{"compound": "(121)-oriented orthorhombic Hf5Ge4 surface", "space_group": "Pnma", "method": "r²SCAN", "E_surf [J m-2]": 1.8}
{"compound": "ThMg2P2", "space_group": "P-3m1", "method": "r²SCAN", "formation energy from the elements [eV/atom]": -1.0}
{"compound": "(012)-oriented orthorhombic KSCN surface", "method": "r²SCAN", "E_surf [J m-2]": 0.2}
{"compound": "monoclinic Y2Co2BeSi", "space_group": "C2/m", "method": "r²SCAN", "magnetic moment per atom [Bohr magnetons per atom]": 0.0}
{"compound": "Ca3GaO", "space_group": "Imma", "method": "r²SCAN", "formation energy from the elements [eV/atom]": -1.5}
{"compound": "(11-23)-oriented rhombohedral MgMnO3 surface", "space_group": "R3c", "method": "r²SCAN", "E_surf [J m-2]": 1.7}
{"compound": "orthorhombic ZnInO(BO3)", "space_group": "Pnma", "method": "r2SCAN+rVV10", "magnetic moment per atom [Bohr magnetons per atom]": 0.0}
{"compound": "Ni2TiIn", "space_group": "Pmma", "system": "(001) surface, no spin", "method": "r²SCAN", "workfunction [eV]": 4.4}
{"compound": "monoclinic Cs2Lu2Ti3O10", "space_group": "C2/c", "method": "r2SCAN+U+rVV10", "formation energy from the elements [eV/atom]": -3.3}
{"compound": "(10-13)-oriented hexagonal SrLaCu4 surface", "space_group": "P6/mmm", "method": "r²SCAN", "E_surf [J m-2]": 0.9}
{"compound": "(110)-oriented tetragonal LuCuHfS4 surface", "space_group": "P4122", "method": "r²SCAN", "E_surf [J m-2]": 0.6}
{"compound": "hexagonal Co3N", "space_group": "P6322", "method": "r²SCAN", "site magnetic moment (max.) [μ_B]": 1.35, "volume magnetization μ0M [T]": 0.00, "spin polarization ratio at the Fermi energy (absolute value) [%]": 0.00, "energy of the lowest non-ferromagnetic order relative to the ferromagnetic state [meV per magnetic atom]": -21}